1. Mo<sub>4</sub>V<sub>5</sub> (#139), neutral interstitial nitrogen (N<sub>i</sub>), 27-atom cell: hybrid DFT (HSE06) DOS within ~0.4 eV of E<sub>F</sub> 0.641 states/eV per atom
2. N<sub>5</sub>Nb<sub>4</sub> (#87): AM05 DOS within ~0.4 eV of E<sub>F</sub> 0.243 states/eV per atom
3. TaZn3 (P63/mmc), Nb substituting for Ta (site 2 of 2), 1 in 12: DFT (PBEsol) DOS within ~0.4 eV of E<sub>F</sub> 0.347 states/eV per atom
4. AlGeNi<sub>4</sub> (#26): vdW-DF-cx DOS within ~0.4 eV of E<sub>F</sub> 0.521 states/eV per atom
5. PdGaO2 (P63/mmc), neutral Pd vacancy, 32-atom cell: DFT (PBEsol) DOS within ~0.4 eV of E<sub>F</sub> 0.443 states/eV per atom
6. Mo<sub>6</sub>Nb<sub>5</sub>Ta (#12): vdW-DF-C09 DOS within ~0.4 eV of E<sub>F</sub> 0.706 states/eV per atom
7. Rh<sub>9</sub>W<sub>2</sub>Zn (#123): r²SCAN+D3(BJ)-ATM DOS within ~0.4 eV of E<sub>F</sub> 0.705 states/eV per atom
8. PtAgCu6 (P4/mmm), neutral Ag vacancy, 32-atom cell: DFT (PBEsol) DOS within ~0.4 eV of E<sub>F</sub> 0.325 states/eV per atom
9. 1T-TiSe2 (P-3m1), Re substituting for Ti, 11.1% Re: DFT (PBEsol) DOS within ~0.4 eV of E<sub>F</sub> 0.453 states/eV per atom, spin polarisation near the Fermi level -0.72 %
10. infinite-layer CaCuO<sub>2</sub>, magnesium dopant on a copper site (MgCu), 25% Mg: DFT (LDA) DOS within ~0.4 eV of E<sub>F</sub> 0.151 states/eV per atom
11. Ru2Al3 (I4/mmm), Cd substituting for Ru, 1 in 10: DFT (PBEsol) DOS within ~0.4 eV of E<sub>F</sub> 0.287 states/eV per atom
12. AlSn<sub>2</sub>Zr<sub>5</sub> (#15), neutral zirconium-on-tin antisite (ZrSn), 32-atom cell: hybrid DFT (HSE06) DOS within ~0.4 eV of E<sub>F</sub> 0.695 states/eV per atom
13. CaAuGa6 (P4/mmm), Li substituting for Au, 1 in 4: DFT (r2SCAN) DOS within ~0.4 eV of E<sub>F</sub> 0.265 states/eV per atom
14. N<sub>3</sub>PSn<sub>2</sub> (#4): SG4 DOS within ~0.4 eV of E<sub>F</sub> 0.146 states/eV per atom
15. CrRh<sub>5</sub> (#8): DFT (r2SCAN) DOS within ~0.4 eV of E<sub>F</sub> 1.168 states/eV per atom
16. HfPtSe<sub>2</sub>Te<sub>2</sub> (#164), iodine dopant on a tellurium site (ITe), 1 in 8: rVV10 DOS within ~0.4 eV of E<sub>F</sub> 0.342 states/eV per atom
17. WNiAl2 (Fm-3m), Mn substituting for Ni, 25% Mn: WC DOS within ~0.4 eV of E<sub>F</sub> 0.774 states/eV per atom, spin polarisation near the Fermi level -5.73 %, largest single-site spin moment (m<sub>max</sub>) 3.075 μ_B
18. BaGaO<sub>8</sub>P<sub>2</sub> (#147): HSEsol DOS within ~0.4 eV of E<sub>F</sub> 0.475 states/eV per atom
19. AgCa<sub>2</sub>Ni<sub>3</sub>Sb<sub>4</sub> (#115), gold dopant on a silver site (AuAg), 1 in 4: DFT (PBEsol) DOS within ~0.4 eV of E<sub>F</sub> 0.461 states/eV per atom
20. Cu<sub>7</sub>P (#225), neutral copper-on-phosphorus antisite (CuP), 32-atom cell: DFT (r2SCAN) DOS within ~0.4 eV of E<sub>F</sub> 0.279 states/eV per atom
21. FeIrTa<sub>5</sub>V (#25): r²SCAN+rVV10 DOS within ~0.4 eV of E<sub>F</sub> 0.611 states/eV per atom, excess enthalpy over a mechanical mixture of Pm-3 V<sub>6</sub>FeIr and Pm-3 Ta<sub>6</sub>FeIr 29.59 meV/atom
22. GeMg<sub>2</sub>Rh<sub>4</sub>Sn (#123), neutral interstitial oxygen (O<sub>i</sub>), 32-atom cell: OFR2 DOS within ~0.4 eV of E<sub>F</sub> 0.342 states/eV per atom
23. RuV<sub>8</sub> (#139), niobium dopant on a vanadium site (Nb<sub>V</sub>) (next to 2 Ru and 6 V), 1 in 24: DFT (PBEsol) DOS within ~0.4 eV of E<sub>F</sub> 1.182 states/eV per atom
24. NbTe<sub>4</sub>Zr (#164), neutral zirconium monovacancy (VZr), 24-atom cell: r²SCAN+D3(BJ) DOS within ~0.4 eV of E<sub>F</sub> 0.633 states/eV per atom